Computed values

TaNbAsP [Imm2], (100) surface, 10.1 Å film; DFT (PBEsol); work function 4.7 eV
WC-type WN, (11-20) surface plane, 8.6-Å-thick slab; DFT (PBE); work function 4.5 eV; vs experiment: WN (phase not stated): work function 5 eV